Calculated properties

crystal, case, functional, remark, lower limit of log10 of the uptake rate on TiN(100) over that on Si3N4 (150 °C), lower limit of log10 of the uptake rate on TiN(100) over that on Si3N4 (250 °C), lower limit of log10 of the uptake rate on TiN(100) over that on Si3N4 (350 °C), upper limit of log10 of the uptake rate on TiN(100) over that on Si3N4 (150 °C), upper limit of log10 of the uptake rate on TiN(100) over that on Si3N4 (250 °C), upper limit of log10 of the uptake rate on TiN(100) over that on Si3N4 (350 °C)
clean (100) face of TiN versus amorphous Si₃N₄ carrying 4.3 NH₂ and 4.3 NH groups per square nanometer, "initial uptake of bis(cyclopentadienyl)ruthenium after the inhibitor ethanol (100 Pa; a layer with a one-molecule gap in each cell wherever it stays), under 10 Pa of precursor", transition-state theory on r2SCAN+rVV10 (no better than guessing on published processes), "this method missed its lab check on sticking probabilities; first steps on ideal surfaces, not a film's selectivity; one patch of a glass that a learned potential made; the limits are for a further step that takes 1 s or no time; the slab has a lower form; this approach missed its lab check on selectivity; uptake on Si3N4 is rough; uptake on TiN(100) may be too low", -8.3, -9.0, -9.4, 2.7, 2.3, 2.1